We ran DFT-r2SCAN on HfTaFe2 (space group P4/mmm) and found that its density of states at the Fermi energy is 0.56 per eV per atom.

When the 193Ir Mössbauer spectrum of La2Ir3CuSn4 (space group P-4m2) is calculated with DFT-r2SCAN, the mean isomer shift δ with respect to metallic iridium is 0.10 mm/s.

We ran DFT-r2SCAN on tetragonal Li2PrTbO2Se2 (space group P4mm) and found that its enthalpy of formation is -2.62 eV/atom.

When tetragonal Ba2NiGa7 (space group P-4m2) is calculated with DFT-r2SCAN, the reflectivity (450 nm) is 54 %, the reflectivity (550 nm) is 56 %, the reflectivity (633 nm) is 59 % and the reflectivity (650 nm) is 60 %.